Calculated properties

At the PBE+D3(BJ) level, Sb_Te (site 2 of 3) in Ga2TeSe (Cm) (1 in 9) (remark: doubtful) shows a net μ_spin per cell of 0.498 Bohr magnetons and a maximum local spin moment of 0.084 Bohr magnetons. According to r²SCAN, GaAl4P5(100) surface (I-4) (13.1 Å film) (remark: doubtful: it includes the strain energy of another functional's geometry) has an E_surf of 1.68 J m-2. According to r²SCAN, Al3InP4 (P-43m) has a calculated density of 3.064 g cm⁻³, a mean distance to the closest neighbouring atom of 2.398 Å, a unit-cell parameter a of 5.574 Å, an average nearest-neighbor distance around Al (CN = 4) of 2.380 Å and an average nearest-neighbor distance around In (CN = 4) of 2.521 Å. According to PBEsol, neutral V_Sn (site 1 of 2) in GeSn3O8 (P2/m) (48-atom cell) (remark: doubtful: the moment doesn't fit the electron count, so bands are partly filled on this k-mesh) has a net μ_spin per cell of 3.888 Bohr magnetons and a maximum local spin moment of 0.438 Bohr magnetons.